Calculated properties

According to rev-vdW-DF2, the band of the antisymmetric C-H stretch of CH3 bonded to C (6 modes per cell) at the reacting site after the step O-H* + Hf(OEt)4 → O-Hf(OEt)3* + EtOH on hydroxylated α-cristobalite SiO2(101) (single silanols, 4.9 OH/nm²) (1.6 nm² cell) (remark: not checked against measurements; the product may have lower forms) has an IR intensity per cell with the field normal to the surface of 38 km/mol. According to r2SCAN+rVV10, the band of the symmetric C-H stretch of CH3 bonded to C (one mode per cell) at the reacting site after the step Si-H* + Ru(EtCp)(dmpd) → Si-Ru(EtCp)* + Hdmpd (dmpd = 2,4-dimethylpentadienyl) on Si(100)-(2×1)-H phase with all dimers doubly occupied as H–Si–Si–H (1.2 nm² cell) (remark: not checked against measurements; the product may have lower forms) has an IR intensity per cell with the field normal to the surface of 1.6 km/mol.